DFT results

We ran PBEsol ΔSCF on r²SCAN+rVV10 geometries on an O atom (in C2H6AlO; bonded to H and Al; accepting an H bond from O) of the adsorbed product of the step O-AlEt2* + H2O → O-AlEt(OH)* + C2H6 (earlier: AlEt3 monomer binds at O-H and loses Et as C2H6) on hydroxylated α-Al2O3(0001), with 15.3 bridging OH per nm² (coverage 0.73 per nm²) (remark: its lab check passed, but had no case like this; the product may have lower forms) and found that its core-level O 1s binding energy (from the vacuum level of the adsorbate-free surface, calibrated to one measured line) is 535.92 eV and its core-level O 1s binding-energy shift (relative to the substrate's own line) is 1.58 eV. We ran r²SCAN ΔSCF on r²SCAN+rVV10 geometries on a surface O atom (bonded to H, and to C of the adsorbate; accepting an H bond from O, donating an H bond to O; 1.3 Å above the adsorbate-free surface's top heavy atom) beside reacted COF2 (turned into CHF2O2 (with OH from the slab, on Si)) on SiO2(101) (α-cristobalite, single SiOH: 4.9 nm⁻²) (0.61 nm⁻² coverage) (remark: its lab check passed, but had no case like this; other products may be lower) and found that its core-level O 1s binding energy (from the vacuum level of the adsorbate-free surface, calibrated to one measured line) is 539.38 eV, its core-level O 1s binding-energy shift (relative to the substrate's own line) is 1.41 eV, its initial-state part of the O 1s shift (relative to the substrate's own line) is 0.67 eV and its final-state (screening) part of the O 1s shift (relative to the substrate's own line) is 0.74 eV. We ran PBEsol ΔSCF on r²SCAN+rVV10 geometries on an O atom (bonded to H and C) of intact adsorbed hexafluoroacetylacetone (enol) on p(2×2) asymmetric-dimer reconstruction of clean Si(100) (0.85 nm⁻² coverage) (remark: its lab check passed, but had no case like this) and found that its core-level O 1s binding energy (from the vacuum level of the adsorbate-free surface, calibrated to one measured line) is 537.85 eV. We ran r²SCAN ΔSCF on r²SCAN+rVV10 geometries on an O atom (bonded to C, and to Hf of the surface) of intact adsorbed butanal on hydroxylated m-HfO2(-111) with terminal and bridging OH coverages of 2.3 and 2.3 nm⁻² (0.76 nm⁻² coverage) (remark: its lab check passed, but had no case like this; a bond of the surface opens) and found that its core-level O 1s binding energy (from the vacuum level of the adsorbate-free surface, calibrated to one measured line) is 535.65 eV, its core-level O 1s binding-energy shift (relative to the substrate's own line) is 0.45 eV, its initial-state part of the O 1s shift (relative to the substrate's own line) is -0.32 eV and its final-state (screening) part of the O 1s shift (relative to the substrate's own line) is 0.77 eV. When an O atom (in CO; bonded to C) of the adsorbed product of the step Mo(CO)6 → Mo(CO)5* + CO* on bare Pt(111) (coverage 0.94 per nm²) is calculated with r²SCAN ΔSCF on r²SCAN+rVV10 geometries (remark: its lab check passed, but had no case like this; the program warned about the relaxation's electronic state; the product may have lower forms), the core-level O 1s binding energy (from the Fermi level, calibrated to one measured line) is 530.31 eV. When a surface O atom (bonded to 2 Zr, and to Mo of the adsorbate; 0.2 Å above the adsorbate-free surface's top heavy atom) beside intact adsorbed MoO2Cl2 on clean (-111)-oriented monoclinic ZrO2 surface (0.75 nm⁻² coverage) is calculated with r²SCAN ΔSCF on r²SCAN+rVV10 geometries (remark: its lab check passed, but had no case like this; at best metastable, as a reacted form is lower), the core-level O 1s binding energy (from the vacuum level of the adsorbate-free surface, calibrated to one measured line) is 535.53 eV, the core-level O 1s binding-energy shift (relative to the substrate's own line) is 0.38 eV, the initial-state part of the O 1s shift (relative to the substrate's own line) is 0.46 eV and the final-state (screening) part of the O 1s shift (relative to the substrate's own line) is -0.08 eV. We ran PBEsol ΔSCF on r²SCAN+rVV10 geometries on an O atom (in OH; bonded to H, and to 3 Cu of the surface) of reacted H2O2 (split into 2 × OH (on Cu)) on adsorbate-free Cu(111) (1.14 nm⁻² coverage) (remark: other products may be lower) and found that its core-level O 1s binding energy (from the Fermi level, calibrated to one measured line) is 531.29 eV. We ran PBEsol ΔSCF on r²SCAN+rVV10 geometries on a surface O atom (bonded to Ga, and to C of the adsorbate; 0.3 Å above the adsorbate-free surface's top heavy atom) beside intact adsorbed C2H4 on bare amorphous InGaZnO4 (coverage 0.86 per nm²) (remark: its lab check passed, but had no case like this; one small patch, and a learned potential made the glass; a bond of the surface opens) and found that its core-level O 1s binding energy (from the vacuum level of the adsorbate-free surface, calibrated to one measured line) is 536.63 eV and its core-level O 1s binding-energy shift (relative to the substrate's own line) is 0.55 eV. We ran PBEsol ΔSCF on r²SCAN+rVV10 geometries on a surface O atom (bonded to H and Ge, and to Si of the adsorbate; donating an H bond to Cl; level with the adsorbate-free surface's top heavy atom) beside reacted SiMe3Cl (split into C3H9Si (on O) and Cl (with no bond to the surface)) on Ge(100)-(2×1):H,OH with one of each on every dimer and all OH along the same edge of the row (0.78 nm⁻² coverage) (remark: its lab check passed, but had no case like this; other products may be lower) and found that its core-level O 1s binding energy (from the vacuum level of the adsorbate-free surface, calibrated to one measured line) is 537.08 eV. We ran RPBE ΔSCF on r²SCAN+rVV10 geometries on an O atom (bonded to H and C, and to Ru of the surface) of intact adsorbed EtOH on adsorbate-free Ru(0001) (0.99 nm⁻² coverage) and found that its core-level O 1s binding energy (from the Fermi level, calibrated to one measured line) is 532.85 eV. We ran PBEsol ΔSCF on r²SCAN+rVV10 geometries on an O atom (in C8H10O2Ru; bonded to C, and to Ti of the surface; O-C 1.20 Å, O-surface Ti 2.22 Å) of the adsorbed product of the step Ru(dmbd)(CO)3 → Ru(dmbd)(CO)2* + CO* (dmbd = 2,3-dimethylbutadiene) on bare TiN(100) (coverage 0.86 per nm²) (remark: its lab check passed, but had no case like this; the product may have lower forms) and found that its core-level O 1s binding energy (from the Fermi level, calibrated to one measured line) is 532.36 eV. When an O atom (bonded to C, and to Ga of the surface; accepting an H bond from O) of intact adsorbed acetylacetone (enol) on pristine GaAs (110) facet (0.74 nm⁻² coverage) is calculated with r²SCAN ΔSCF on r²SCAN+rVV10 geometries (remark: its lab check passed, but had no case like this; less sure, as electrons probably drifted into a level that the hole pulls down), the core-level O 1s binding energy (from the vacuum level of the adsorbate-free surface, calibrated to one measured line) is 537.51 eV.